DFT results

[r²SCAN] In(NO3)3 in Cc: refractive index with the optical electric field at polar angle 83° from the z-axis and azimuthal angle 180° from the x-axis = 1.503, refractive index for polarisation parallel to the b-axis = 1.517, refractive index with the optical electric field at polar angle 7° from the z-axis and azimuthal angle 0° from the x-axis = 1.545
[r2SCAN+SOC] Bi2 F8 Zn1 in C2/m, electrons as charge carriers: Seebeck coefficient (1e+18 cm⁻³ doping, 900 K) = -779 μV/K, Seebeck coefficient (1e+19 cm⁻³ doping, 900 K) = -581 μV/K, Seebeck coefficient (1e+20 cm⁻³ doping, 900 K) = -383 μV/K, Seebeck coefficient (1e+21 cm⁻³ doping, 900 K) = -190 μV/K
[r2SCAN+U] As1 Cr1 O6 Sn1 in P42nm (remark: without LO-TO splitting): highest-frequency Γ mode without LO–TO splitting = 815 cm-1
[r2SCAN+SOC] InNbO4 in Pnc2, holes: Seebeck coefficient (1e+18 cm⁻³ doping, 900 K) = 819 μV/K, Seebeck coefficient (1e+19 cm⁻³ doping, 900 K) = 620 μV/K, Seebeck coefficient (1e+20 cm⁻³ doping, 900 K) = 423 μV/K, Seebeck coefficient (1e+21 cm⁻³ doping, 900 K) = 229 μV/K